| formula | space group | theory | ΔHf [eV atom⁻¹] |
|---|---|---|---|
| AuRb₂Br | R3̄m, no. 166 | DFT-PBEsol | -0.95 |
| PtPdSe₂ | Pmmm, no. 47 | PET-OMat-S (machine-learned potential) | -0.32 |